Computed values

[r2SCAN] Ba2HfTiO6 [P4mm]: density = 7.19 g cm⁻³, E_compound − E_competing phases = 2 meV atom⁻¹, atomization energy per atom = 6.75 eV/atom
[HSE06] ordered In0.25Al0.75P [Pm]: E_form = -0.6 eV/atom
[r2SCAN] Co3H [P6_322]: density = 8.74 g cm⁻³, atomization energy per atom = 4.07 eV/atom, N(E_F) = 0.557 per eV per atom
[r²SCAN+rVV10] Cs3AuPb2Ge2 [Pmmn]: E_form = -0.3 eV/atom
[r2SCAN] ScMgPt [Pnma]: density = 7.72 g cm⁻³, E_compound − E_competing phases = -38 meV atom⁻¹, atomization energy per atom = 4.76 eV/atom, N(E_F) = 0.48 per eV per atom
[r2SCAN] Be3OF4 [Amm2] (remark: without LO-TO splitting): highest Γ-point phonon frequency = 938 cm⁻¹
[r²SCAN+rVV10] Ge2SiSe3 [Cm]: E_form = -0.1 eV/atom
[r²SCAN+U] nickel chloride (NiCl2) [Fd-3m]: total magnetic moment per atom = 0.7 Bohr magnetons per atom